Within GGA-PBEsol, trigonal InGaAlN<sub>3</sub> (P3m1, no. 156) is found to have a theoretical largest gap near E<sub>F</sub> of 0.806 eV and a theoretical E<sub>gap</sub> (HOMO-LUMO) of 0.806 eV.